Computed values

crystal & symmetry & case & lab value & functional & remark & result \\
\hline
Mn3Ir & Fm-3m & - & Mn3Ir (L12 (AuCu3 type), Pm-3m): ordered moment = 2.6 μB (for Mn) & r2SCAN & - & density of states N(E) averaged over approximately E_F ± 0.4 eV 0.591 states/eV per atom; spin polarization P close to the Fermi level 30.17 %; largest on-site spin moment 3.983 Bohr magnetons \\
tetragonal Rh4Al & No. 87 & Sn replacing Al, 25% Sn-doped & - & vdW-DF-cx & - & density of states N(E) averaged over approximately E_F ± 0.4 eV 1.004 states/eV per atom \\
tetragonal W4MoO12 & No. 139 & vanadium replacing W, 1 out of 8 & - & r2SCAN & - & density of states N(E) averaged over approximately E_F ± 0.4 eV 0.286 states/eV per atom; spin polarization P close to the Fermi level 11.87 %; largest on-site spin moment 1.241 Bohr magnetons \\
rhombohedral zinc metal & No. 166 & substitutional Cd atom (site 1 of 2), 16.7% Cd-doped & - & PBEsol & - & density of states N(E) averaged over approximately E_F ± 0.4 eV 0.266 states/eV per atom \\
Ca2Nb3O8 & C2/m & neutral Nb vacancy (site 2 of 2), 26-atom cell & - & HSE06 & doubtful: a missing or small moment may come from starting with too little spin, or none & density of states N(E) averaged over approximately E_F ± 0.4 eV 0.072 states/eV per atom \\
triclinic Sn3Te2S2 & No. 2 & - & - & SOGGA & - & density of states N(E) averaged over approximately E_F ± 0.4 eV 0.376 states/eV per atom \\
orthorhombic RuRh5Al6 & No. 71 & - & - & rev-vdW-DF2 & - & density of states N(E) averaged over approximately E_F ± 0.4 eV 0.174 states/eV per atom \\
Zr2Ru12Si7 & P-6 & Na substituting for Zr (18-fold site), 1 in 4 & - & HSE06 & doubtful: the cell isn't fully relaxed & density of states N(E) averaged over approximately E_F ± 0.4 eV 0.294 states/eV per atom \\
hexagonal Ru2B3 & No. 194 & Pd replacing Ru, 3.57% Pd-doped & - & HSE06 & - & density of states N(E) averaged over approximately E_F ± 0.4 eV 0.147 states/eV per atom \\
tetragonal Hf4CuZn & No. 123 & - & - & r2SCAN & - & density of states N(E) averaged over approximately E_F ± 0.4 eV 0.600 states/eV per atom \\
La2Ir2Cu & C2/m & neutral Cu vacancy, 30-atom cell & - & PBEsol & doubtful: it relaxed to a cell whose proportions differ from the given one's by over 8% & density of states N(E) averaged over approximately E_F ± 0.4 eV 0.620 states/eV per atom \\
tetragonal Ru7Ge2Si5 & No. 123 & Ga replacing Si (site 2 of 3), 20% Ga-doped & - & TASK & - & density of states N(E) averaged over approximately E_F ± 0.4 eV 0.167 states/eV per atom \\
orthorhombic Sc2Pt5Ge & No. 55 & Au replacing Pt (site 2 of 3), 10% Au-doped & - & optB88-vdW & - & density of states N(E) averaged over approximately E_F ± 0.4 eV 0.472 states/eV per atom \\
Nb5VMo6Si4 & C2 & - & - & PBEsol & - & density of states N(E) averaged over approximately E_F ± 0.4 eV 0.468 states/eV per atom; formation energy referenced to the R32 phases of V3Mo3Si2 and Nb3Mo3Si2 10.60 meV per atom \\
cubic ScHfRuCo & No. 216 & Ir replacing Co, 1 out of 8 & - & LDA & - & density of states N(E) averaged over approximately E_F ± 0.4 eV 0.488 states/eV per atom; largest on-site spin moment 0.003 Bohr magnetons \\
trigonal Ti2TaRu6Al3 & No. 164 & neutral Al vacancy (site 1 of 2), periodic cell with 36 atoms & - & r2SCAN+D3(BJ) & - & density of states N(E) averaged over approximately E_F ± 0.4 eV 0.686 states/eV per atom \\